First-principles data

Task: estimate the r2SCAN result for Cr₃Mo₅ (Im3̄m, #229).
Answer: DOS near EF (about ±0.2 eV) 0.568 states/eV per atom, shear modulus (VRH average) 123.7 GPa, Young's modulus E in the Hill approximation 322.1 GPa, single-crystal elastic constant C11 495.0 GPa, single-crystal elastic constant C12 159.8 GPa and single-crystal elastic constant C44 100.7 GPa